CaTaN2 (R-3m, no. 166) was studied in PET-OMat-S (machine-learned potential), where its mean atomic volume equals 12.2 Å^3/atom.

Within SevenNet-0 (machine-learned potential), ScInW2N6 (Pm, no. 6) (-3% (100) biaxial strain, out-of-plane dimension fixed) is found to have a ΔE vs. the undeformed cell of 15.16 meV per atom and a mean in-plane normal stress in the tension-positive convention of -6.038 GPa.

NaGaAsH (P3m1) was studied in PET-OMAD-S (machine-learned potential), where its min. optical phonon freq. at Γ (imag. as negative) equals 116.5 1/cm.

Within PET-OMAD-S (machine-learned potential), ZrIrBi (F-43m, no. 216) is found to have a longitudinal sound velocity v_l (polycrystalline) of 3.886 km s⁻¹, a S-wave velocity of the polycrystalline material of 1.843 km s⁻¹ and a Debye temperature from elastic constants of 220.5 K.

Pt6GaGe (I-42m) was studied in DFT-PBEsol, where its mean atomic volume equals 14.9 Å^3/atom.

ZrGa7 (Fm-3m, no. 225) was studied in DFT-r2SCAN, where its density ρ equals 6.839 g/cc, its mean NN distance equals 2.919 Å, its unit-cell parameter a equals 8.255 Å and its mean bond length between the Ga site and its 12 nearest neighbours equals 2.919 Å.

In4AlP4Bi (Imm2, no. 44) was studied in PET-OMat-S (machine-learned potential) (remark: without LO-TO splitting), where its highest optical phonon frequency at Γ equals 377 1/cm.

Within r²SCAN+D3(BJ)-ATM, InAl3P2As2 (R3m, no. 160) (-1% (0001) biaxial strain) is found to have a mean high-frequency relative permittivity of 8.250, an isotropically averaged refractive index n(λ → ∞) of 2.872 and a birefringence n_∥ − n_⊥ relative to the optic axis of 0.049.

Within DFT-r2SCAN, LiInSSe (I212121) (+1.5% uniaxial strain along [100]) is found to have a ΔE vs. the undeformed cell of 0.431 meV per atom and a σ (uniaxial, tension positive) of 0.384 GPa.

Within DFT-r2SCAN, NbPSe (Immm) is found to have a formation energy per atom of -0.83 eV/atom.

CaCd2Ag2 (I4/mmm, no. 139) (cell parameters taken from CaAu2Ag2) was studied in optB88-vdW, where its average DOS within approximately ±0.2 eV of the Fermi level equals 0.465 states/eV per atom.

Within DD-PBE0, K2PtSe2 (Immm, no. 71) is found to have a calculated E_g (direct) of 2.829 eV.

Within mBJ, CdAs2 (I4122, no. 98) (-1.6% [001] uniaxial strain) is found to have a calculated band gap of 0.91 eV. Experiment gives unstrained CdAs2 (tetragonal, I4122) a band gap of 1.0 eV.

FrCs3Br4 (Cmmm, no. 65) was studied in N12, where its calculated E_g (direct) equals 4.291 eV.

Within DFT-r2SCAN, ZnInAlSe4 (I-4, no. 82) is found to have an electron effective mass m* of 0.18 m0.

Zr4Si7Ge (Cm) was studied in DFT-r2SCAN, where its average distance between Si and its 8 nearest neighbours equals 2.720 Å and its average distance between Ge and its 8 nearest neighbours equals 2.736 Å.

Cr3Co4Zn (R-3m, no. 166) was studied in DFT-r2SCAN, where its average DOS within approximately ±0.2 eV of the Fermi level equals 0.781 states/eV per atom, its spin polarisation of the electronic states near the Fermi level equals 71.05 % and its highest spin moment of any atom equals 1.410 Bohr magnetons.

Within PET-MAD-S 1.6 (machine-learned potential), Ga4B2As5Sb (P3m1, no. 156) is found to have a compression modulus of 77 GPa.

Within LAK, L12 Fe3Ge (-0.8% (001) biaxial strain) is found to have a calculated band gap of 0.00 eV.

Within DFT-r2SCAN, Cd4S2SeTe (Amm2, no. 38) is found to have a formation energy per atom of -0.72 eV/atom.

Ga2AlSb3 (C222, no. 21) was studied in PET-MAD-S 1.6+D3(BJ) (machine-learned potential), where its mean atomic volume equals 28.7 Å^3/atom.

Within rVV10, PtMnTe4 (P2/m, no. 10) (remark: not the ground state) is found to have a mean atomic volume of 26.8 Å^3/atom.

Within r²SCAN+SOC, Ti2VCu (P42/mmc, no. 131) is found to have a mean atomic volume of 14.4 Å^3/atom.

Within DFT-r2SCAN, RuZnGa2 (P4/mmm, no. 123) (remark: doubtful: it relaxed to a cell whose proportions differ from the given one's by over 8%) is found to have a formation energy per atom of -0.09 eV/atom.

Ba2YAgO4 (P4/mmm, no. 123) was studied in DFT-PBEsol, where its formation energy per atom equals -2.49 eV/atom.

Within GAM, LaRhGe3 (Fmm2) is found to have an average DOS within approximately ±0.4 eV of the Fermi level of 0.406 states/eV per atom.

RbLiZrF6 (P312) (on the lattice of CsLiZrF6) was studied in WC, where its calculated E_g (direct) equals 7.077 eV.

B2CTe (I-42d, no. 122) was studied in SevenNet-l3i5 (machine-learned potential) (remark: doubtful: it relaxed to a cell whose proportions differ from the given one's by over 8%), where its arithmetic mean of the Voigt and Reuss shear moduli equals 75.76 GPa, its E_Hill equals 203.0 GPa, its elastic modulus C11 equals 334.3 GPa, its elastic modulus C12 equals 141.5 GPa, its elastic modulus C13 equals 178.4 GPa and its elastic modulus C33 equals 247.3 GPa.

Within MACE-MPA-0 (machine-learned potential), In3BSb4 (I-42m, no. 121) (remark: without LO-TO splitting) is found to have a highest optical phonon frequency at Γ of 405 1/cm.

Cs2Sn2PSb (P3m1) was studied in MS2, where its mean atomic volume equals 37.3 Å^3/atom.

Within DFT-r2SCAN, CsRb3Sr2Ca2As4 (Fmm2, no. 42) (under an applied pressure of 1.5 GPa) is found to have a mean atomic volume of 35.6 Å^3/atom.

Cu2HgGeTe2SSe (Cm, no. 8) was studied in DFT (LDA), where its mean atomic volume equals 23.6 Å^3/atom.